crystal & space group & theory & remark & E$_{mix}$ (ref. BaO and BaTe, both Fm$\bar{3}$m) [meV per atom] \\
\hline
Ba$_{2}$TeO & P4/mmm, #123 & DFT-LDA & doubtful: it includes the strain energy of another functional's geometry & 560.0 \\